| compound | space group | theory | result |
|---|---|---|---|
| Sr3La3P3TeSe2 | Cm | DFT-r2SCAN | mean Se–neighbor distance (6 nearest neighbors) 3.188 Å; mean Te–neighbor distance (6 nearest neighbors) 3.268 Å |
| ordered CaSn2Se0.5S2.5 | Cmmm, No. 65 | DFT-PBEsol | mean Se–neighbor distance (6 nearest neighbors) 2.892 Å |
| Sc6Si2Te3Se | C2 | DFT-r2SCAN | mean Se–neighbor distance (6 nearest neighbors) 2.838 Å; mean Te–neighbor distance (6 nearest neighbors) 2.945 Å |
| ordered Sc3SiTe0.5Se1.5 | C2, No. 5 | DFT-r2SCAN | mean Se–neighbor distance (6 nearest neighbors) 2.792 Å; mean Te–neighbor distance (6 nearest neighbors) 2.897 Å |
| Na3In3Se2S4 | C2/m, No. 12 | DFT-r2SCAN | mean Se–neighbor distance (6 nearest neighbors) 2.860 Å; mean S–neighbor distance (6 nearest neighbors) 2.799 Å |
| MgPbSn4SeS5 | Pm, No. 6 | DFT-PBEsol | mean Se–neighbor distance (6 nearest neighbors) 2.914 Å; mean S–neighbor distance (6 nearest neighbors) 2.867 Å |
| PbSn3Te2Se2 | Cmmm, No. 65 | DFT-r2SCAN | mean Se–neighbor distance (6 nearest neighbors) 3.126 Å |
| Sr2Ca4TeSe2S3 | C2, No. 5 | DFT-r2SCAN | mean Se–neighbor distance (6 nearest neighbors) 3.015 Å; mean S–neighbor distance (6 nearest neighbors) 2.968 Å |